Computed values

Q: What does PBEsol give for H diffusion along the coincidence interface of Mo(110) with bcc Ta(110) (9:8 surface cells in registry, relative rotation 19.5°, tantalum strained by 1.1% and 1.1%) (remark: the same calculation in r2SCAN missed its lab check; an idealized interface; an atom of the conductor has entered the other material)?
A: The relative energy of substitutional H, referenced to the most stable H state there is 1.17 eV.